Compound, Space group, Case, Theory, Remark, Substitution energy [eV]
trigonal RuMo7N8, P3m1, "point defect F_N (site 4 of 4), 1 in 16", OFR2, doubtful: it includes the strain energy of another functional's geometry, 0.79
hexagonal W3Ti2N5, P-6m2, "point defect B_N (site 2 of 3), 1 in 20", r²SCAN, -, 1.77
trigonal TiHfTe4, P-3m1, "point defect I_Te (site 2 of 4), 1 in 24", r2SCAN+D3(BJ), -, -0.41
hexagonal Hf4SbAs2P, P-6m2, "point defect Bi_Sb, 1 in 4", rVV10, doubtful: it includes the strain energy of another functional's geometry, 0.77
cubic RuTi3, Fm-3m, "point defect Ta_Ti (next to 4 Ru and 4 Ti), 1 in 24", r2SCAN+rVV10, -, 0.26
Ta2N, P-31m, "P substituting for N (site 2 of 2), 1 in 9", GGA-PBEsol, -, 3.15
SrLu2O4, Cmcm, "In substituting for Sr, 1 in 4", MACE-MPA-0 (machine-learned potential), -, 3.92
β-Ga2Se3, Cc, "Ir substituting for Ga (site 1 of 2), 1 in 12", HSE, -, 3.11
MoSi2-type AlCr2, -, "point defect Hf_Cr, 1 in 18", SCAN+rVV10, doubtful: it includes the strain energy of another functional's geometry, 1.17
Na2GeS3, P21/c, "O substituting for S (5-fold site), 1 in 12", r2SCAN+D3(BJ), -, -1.14
tetragonal Al2In5As7, I-4m2, "point defect Zn_In (site 1 of 3), 1 in 10", GGA-PBEsol, -, 0.52
orthorhombic Zn2MgO3, C2221, "point defect Cu_Mg, 1 in 8", GGA-PBEsol, -, 5.03